DFT results

r²SCAN predicts that CaMg8Y3 [No. 156] has a L* of 76, an a* coordinate in CIELAB color space of 7, a b* of -5 and a chroma (C*ab) of 9.
r²SCAN gives MgNbZn6 [No. 123] a L* of 80, an a* coordinate in CIELAB color space of 2, a b* of 0.00 and a chroma (C*ab) of 2.